Simulation summary

Sr-deficient perovskite SrZrO₃ with 1 Sr-site vacancy and 2 Sr-site Nd per 8 f.u., lowest arrangement found, stress-free, space group Pm, pseudocubic axes a ≤ b ≤ c
functional: PBEsol on r²SCAN+rVV10 geometries
remark: not checked against measurements
a-axis Born effective charge averaged over the Nd atoms: 4.07 e
average Born effective charge of Nd along the b axis: 3.67 e
mean cc component of the Born effective charge tensor of Nd: 3.80 e
a-axis Born effective charge averaged over the Sr atoms: 2.44 e
average Born effective charge of Sr along the b axis: 2.47 e
mean cc component of the Born effective charge tensor of Sr: 2.57 e